DFT results

Compound & Symmetry & System & Functional & Remark & Smallest-magnitude principal value of the ¹⁷O hyperfine tensor [MHz] & Intermediate-magnitude principal value of the ¹⁷O hyperfine tensor [MHz] & ¹⁷O principal hyperfine coupling constant (largest in magnitude) [MHz] & Core-polarization contribution to the ¹⁷O isotropic hyperfine coupling constant [MHz] \\
\hline
HfO2 & Pca21 & vacancy of O next to a vacancy of O, charge +1, spin 1/2, on the O site with 3 Hf at a mean 2.10 Å and the O site with 4 Hf at a mean 2.18 Å, about C1 symmetry, nucleus: O with 3 Hf at 2.05 to 2.13 Å, 3.22 Å from the atom with the most spin & HSE06 hybrid DFT & the electron may be partly the host's own & -3.53 & -3.59 & -14.7 & 2.80 \\
α-quartz SiO$_2$ & - & H$_\text{i}$, charge 0, spin 1/2, about C2 symmetry, nucleus: O with 2 Si at 1.61 Å, 2.36 Å from the atom with the most spin, mean of 2 alike & HSE06 hybrid DFT & this charge is never the stable one & -11.1 & -11.2 & -23.9 & 2.96 \\